First-principles data

According to MACE-MPA-0 (machine-learned potential), ordered In$_{0.5}$Ga$_{0.5}$AlO$_3$ (space group Cm, monoclinic) (+1.5% equibiaxial strain in (100)) has a ΔE vs. the undeformed cell of 4.003 meV per atom and a direction-averaged in-plane stress σ$_{ip}$ (positive for tension) of 3.732 GPa.
At the PBE level, GeSiN$_2$O (space group Cm, monoclinic) (ε_[010] = +1.5%, uniaxial) shows a ΔE vs. the undeformed cell of 1.736 meV per atom and an applied uniaxial stress (σ > 0 for tension) of 3.085 GPa.
At the LDA level, a sheet of ordered PbS$_{0.5}$Se$_{0.5}$ (both in-plane lattice constants changed by +1%) shows a ΔE vs. the undeformed cell of 2.347 meV per atom and an avg. in-plane σ$_{2D}$ (tension > 0) of 0.869 N/m.
At the PET-OMat-S (machine-learned potential) level, Ru$_3$Ir (space group P$\bar{3}$m1, trigonal) (-2% equibiaxial strain in (11$\bar{2}$0)) shows a ΔE vs. the undeformed cell of 22.59 meV per atom and a direction-averaged in-plane stress σ$_{ip}$ (positive for tension) of -13.34 GPa.
At the PET-OMat-S (machine-learned potential) level, a sheet of WMoSe4 (+1.2% uniaxial strain in its plane, at right angles to a shortest lattice vector) shows a ΔE vs. the undeformed cell of 1.365 meV per atom and a σ$_{2D}$ (uniaxial, tensile positive) of 1.135 N/m.
According to PET-OMAD-S (machine-learned potential), w-BN (space group P6$_3$mc, hexagonal) (+1.12% shear, axes [1$\bar{1}$00] and [11$\bar{2}$0]) has a ΔE vs. the undeformed cell of 0.822 meV per atom and a tangential stress of 4.014 GPa.
According to MACE-MPA-0 (machine-learned potential), Cd2Zn3SeTe4 (space group R3m) (-1.6% uniaxial strain along [1-100]) has a ΔE vs. the undeformed cell of 1.170 meV per atom and an applied uniaxial stress (σ > 0 for tension) of -0.742 GPa.
According to EAM (force field), W$_4$Mo$_3$ (space group Fmm2, orthorhombic) (-1% equibiaxial strain in (001)) has a ΔE vs. the undeformed cell of 5.274 meV per atom and a direction-averaged in-plane stress σ$_{ip}$ (positive for tension) of -5.444 GPa.